First-principles data

Crystal, Symmetry, Case, Functional, Remark, Result
ZrCrSe3F, "P21/m, #11", -, r²SCAN+rVV10, -, energy per unit area required to peel a layer from the bulk 15.7 meV/Å^2
Sn3InSb(114) slab, "Imma, #74", -, r²SCAN+rVV10, -, electron work function 4.3 eV
Al2O8P2, "Imm2, #44", -, r2SCAN, -, theoretical E_g^dir 5.79 eV
GeSb2S4, R-3m, (0001) surface, r²SCAN+rVV10, -, surface energy σ 0.1 J/m²
bismuth niobate, "R3, #146", -, SCAN, -, magnetic moment per atom 0.0 μB/atom
WAuSe3, "P21/m, #11", -, r²SCAN+rVV10, -, theoretical band gap 0.0 eV
IrNdPbLiO6, "P21, #4", -, r²SCANh, 4f levels left out, theoretical band gap 1.1 eV
BiVZr2, "I4/mcm, #140", "double counting: fixed, bands: pbesol, kelvin: 600", PBEsol+DMFT at 600 K with a fixed double counting, -, share of the density of states projected onto magnetic ions at the poorer gap edge in dynamical mean-field theory (0 if there is no gap or a wide band sets it) 0.00 %